Computed values

r2SCAN ΔSCF on r2SCAN+rVV10 geometries run on pristine copper (111) substrate, Al atom (bonded to 3 H and N, and to 3 Cu of the surface) of intact adsorbed AlH3(NMe3), θ = 1.14 nm⁻² (remark: its lab check passed, but had no case like this; its calibration, in a metal, may not carry over; at best metastable, as a reacted form is lower) finished: Al 2p3/2 binding energy (referenced to the Fermi level, calibrated to one measured line) = 73.31 eV
PBEsol ΔSCF on r2SCAN+rVV10 geometries run on 4H-SiC(0001) surface with one OH bonded to each topmost Si atom, Al atom (bonded to O and 2 C, and to O of the surface) of intact adsorbed AlMe2(OiPr), θ = 1.02 nm⁻² (remark: its lab check passed, but had no case like this; an idealized termination; its calibration, in a metal, may not carry over) finished: Al 2p3/2 BE (vs. E_vac of the adsorbate-free surface, one-point calibration to experiment) = 77.81 eV
RPBE ΔSCF on r2SCAN+rVV10 geometries run on bare Al(111), surface Al atom (bonded to 8 Al, and to Si of the adsorbate; 0.1 Å above the adsorbate-free surface's top heavy atom; one of 2 alike) beside the adsorbed product of the step SiH2Cl* → SiH2* + Cl* (earlier: SiH2Cl2 dissociates at its bond to Cl), coverage 0.91 per nm² (remark: its lab check passed, but had no case like this; the product may have lower forms) finished: Al 2p3/2 binding energy (referenced to the Fermi level, calibrated to one measured line) = 72.57 eV, E_B(Al 2p3/2) − E_B(substrate Al 2p3/2) = -0.08 eV
PBEsol ΔSCF on r2SCAN+rVV10 geometries run on bare alpha-Al2O3 (0001), surface Al atom (bonded to 3 O, and to S of the adsorbate; 0.5 Å above the adsorbate-free surface's top heavy atom) beside intact adsorbed COS, θ = 0.73 nm⁻² (remark: its lab check passed, but had no case like this; its calibration, in a metal, may not carry over) finished: Al 2p3/2 BE (vs. E_vac of the adsorbate-free surface, one-point calibration to experiment) = 79.03 eV
r2SCAN ΔSCF on r2SCAN+rVV10 geometries run on clean (10-10) surface of AlN, surface Al atom (bonded to 3 N, and to Co of the adsorbate; level with the adsorbate-free surface's top heavy atom) beside intact adsorbed CoCp(CO)2, θ = 1.08 nm⁻² (remark: its lab check passed, but had no case like this; its calibration, in a metal, may not carry over) finished: Al 2p3/2 BE (vs. E_vac of the adsorbate-free surface, one-point calibration to experiment) = 77.79 eV
HSE06 ΔSCF on r2SCAN+rVV10 geometries run on fluorinated monoclinic HfO2(-111), with 18.3 F per nm², Al atom (bonded to 2 C and Cl, and to F of the surface) of intact adsorbed AlMe2Cl, coverage 0.76 per nm² (remark: its lab check passed, but had no case like this; the surface is metastable, as it has a lower form; its calibration, in a metal, may not carry over; a bond of the surface opens) finished: Al 2p3/2 BE (vs. E_vac of the adsorbate-free surface, one-point calibration to experiment) = 79.71 eV
RPBE ΔSCF on r2SCAN+rVV10 geometries run on clean (110) surface of NiAl, surface Al atom (bonded to 6 Ni and 2 Al, and to Cl of the adsorbate; 0.1 Å above the adsorbate-free surface's top heavy atom; one of 4 alike) beside intact adsorbed NbCl5, θ = 1.08 nm⁻² (remark: its lab check passed, but had no case like this; its calibration, in a metal, may not carry over) finished: Al 2p3/2 binding energy (referenced to the Fermi level, calibrated to one measured line) = 72.86 eV
r2SCAN ΔSCF on r2SCAN+rVV10 geometries run on α-cristobalite SiO2(101) with 4.9 single silanols per nm², Al atom (bonded to 3 N, and to O of the surface) of intact adsorbed Al(NEt2)3, coverage 0.61 per nm² (remark: its lab check passed, but had no case like this; its calibration, in a metal, may not carry over; at best metastable, as a reacted form is lower) finished: Al 2p3/2 BE (vs. E_vac of the adsorbate-free surface, one-point calibration to experiment) = 79.07 eV
PBEsol ΔSCF on r2SCAN+rVV10 geometries run on pristine iridium (111) substrate, Al atom (in C2H6Al; bonded to 2 C, and to 3 Ir of the surface) of the adsorbed product of the step AlHMe2 → AlMe2* + H*, θ = 0.98 nm⁻² (remark: its lab check passed, but had no case like this; its calibration, in a metal, may not carry over; the product may have lower forms) finished: Al 2p3/2 binding energy (referenced to the Fermi level, calibrated to one measured line) = 72.58 eV
r2SCAN ΔSCF on r2SCAN+rVV10 geometries run on dimer-reconstructed Si0.5Ge0.5(100) bearing OH on Si and H on Ge in all dimers, in an alternating left-right pattern along the row, Al atom (bonded to 3 Cl, and to O of the surface) of intact adsorbed AlCl3, θ = 0.82 nm⁻² (remark: its lab check passed, but had no case like this; one random arrangement of the alloy; its calibration, in a metal, may not carry over) finished: Al 2p3/2 BE (vs. E_vac of the adsorbate-free surface, one-point calibration to experiment) = 79.94 eV
PBEsol ΔSCF on r2SCAN+rVV10 geometries run on GaAs (110) face with all top gallium sites singly occupied by OH and all top arsenic sites singly occupied by hydrogen, Al atom (in C2H6Al; bonded to 2 C, and to 2 O of the surface) of the adsorbed product of the step O-H* + AlMe3 → O-AlMe2* + CH4, θ = 0.74 nm⁻² (remark: its lab check passed, but had no case like this; the surface is metastable, as it has a lower form; its calibration, in a metal, may not carry over; the product may have lower forms) finished: Al 2p3/2 BE (vs. E_vac of the adsorbate-free surface, one-point calibration to experiment) = 77.05 eV